| Compound | Method | log10 of the specific contact resistance in Ω cm² |
|---|---|---|
| B-on-Si defect in atomic layer 4 (site 1, next to 4 Si atoms) of the Si/amorphous Ti0.50Si0.50 junction, sample 9 | a tunnelling model on r²SCAN (VASP, relaxed, k points: 4) | -9.19 |